Simulation summary

Compound; Space group; Case; Functional; Remark; Energy of substitution [eV]
In3Ga3As4Sb2; Pm; Te substituting for As (site 4 of 4), 1 in 8; r2SCAN-L; doubtful; 0.3
zinc-blende ZnO; -; As replacing O, 1/16 substitution; LAK; doubtful: it includes the strain energy of another functional's geometry; 5.8
Hf4ZrS8Te2; -; P replacing S (site 2 of 4) in a sheet, 1/24 substitution; optPBE-vdW; doubtful; 1.9
SrAg8Ga4; P-1; Cu replacing Ag (10-fold site), 1/16 substitution; r²SCAN; -; 0.1
Si; P21/m; C substituting for Si (site 6 of 9), 1 in 36; MACE-MPA-0 (machine-learned potential); -; 1.6
Ta2CSeTe; P3m1; Si substituting for C, 1 in 7; r2SCAN+D3(BJ); -; 1.9
tungsten digermanide (WGe2); I4/mmm; Re replacing W, 1/9 substitution; revTPSS; doubtful: it includes the strain energy of another functional's geometry; 0.2
InAl3B2P6; P1; Sn replacing In, 1/4 substitution; SCAN+rVV10; doubtful: it includes the strain energy of another functional's geometry; 1.3